Calculated properties

Compound, Space group, Method, Result
LaMg2Al, F-43m, r2SCAN, average Bader volume of La 27.6 Å3; average Bader volume of Mg 14.7 Å3; average Bader volume of Al 40.1 Å3
C₆H₁₆Cl₂CuN₈O₂S₂, P2₁/c, r2SCAN+rVV10, average Bader volume of Cu 11.1 Å3; average Bader volume of C 7.8 Å3; average Bader volume of O 19.8 Å3; average Bader volume of N 12.0 Å3; average Bader volume of H 3.8 Å3; average Bader volume of S 28.0 Å3
FrCeZnSe3, Cmcm, r2SCAN+rVV10, average Bader volume of Fr 43.0 Å3; average Bader volume of Ce 20.9 Å3; average Bader volume of Zn 14.9 Å3; average Bader volume of Se 38.4 Å3
KHg₂Br₄, P1, r2SCAN+rVV10, average Bader volume of K 22.1 Å3; average Bader volume of Hg 26.8 Å3; average Bader volume of Br 38.2 Å3
LaAgAl, Imm2, r2SCAN, average Bader volume of La 24.1 Å3; average Bader volume of Ag 27.8 Å3; average Bader volume of Al 20.8 Å3
YPd9Zn2, P4/mmm, r2SCAN, average Bader volume of Y 13.0 Å3; average Bader volume of Pd 16.6 Å3; average Bader volume of Zn 11.3 Å3
K3Hg2CdF9, P-3m1, r2SCAN, average Bader volume of K 22.2 Å3; average Bader volume of Hg 17.6 Å3; average Bader volume of Cd 13.9 Å3; average Bader volume of F 16.9 Å3
AgMg₂GaSe₄, I-42m, r2SCAN+rVV10, average Bader volume of Ag 24.0 Å3; average Bader volume of Mg 6.8 Å3; average Bader volume of Ga 14.4 Å3; average Bader volume of Se 37.5 Å3
ScMn₆AlGe₅, P-6m2, r2SCAN, average Bader volume of Sc 11.2 Å3; average Bader volume of Mn 12.6 Å3; average Bader volume of Al 10.6 Å3; average Bader volume of Ge 18.6 Å3
Ba₃Mg₇Zn₂, R-3m, r2SCAN, average Bader volume of Ba 33.4 Å3; average Bader volume of Mg 23.4 Å3; average Bader volume of Zn 45.7 Å3
RaCrP2O7, P-1, r2SCAN+U, average Bader volume of Ra 27.3 Å3; average Bader volume of Cr 11.9 Å3; average Bader volume of P 2.8 Å3; average Bader volume of O 15.3 Å3
Be₄TeO₇, F-43m, r2SCAN, average Bader volume of Be 1.4 Å3; average Bader volume of Te 8.1 Å3; average Bader volume of O 13.4 Å3
Mg₃CuZn₂, Cmcm, r2SCAN, average Bader volume of Mg 8.2 Å3; average Bader volume of Cu 30.1 Å3; average Bader volume of Zn 23.4 Å3
Sc(HPO₄)(H₂PO₄)·H₂O, P2₁/c, r2SCAN, average Bader volume of Sc 8.4 Å3; average Bader volume of H 1.9 Å3; average Bader volume of P 2.8 Å3; average Bader volume of O 16.8 Å3
KCaPS4, P21/m, r2SCAN+rVV10, average Bader volume of K 21.2 Å3; average Bader volume of Ca 13.6 Å3; average Bader volume of P 9.7 Å3; average Bader volume of S 31.4 Å3
Zn₂Sn₂Sb₃As, C2, r2SCAN+rVV10, average Bader volume of Zn 18.1 Å3; average Bader volume of Sn 28.8 Å3; average Bader volume of Sb 37.0 Å3; average Bader volume of As 30.8 Å3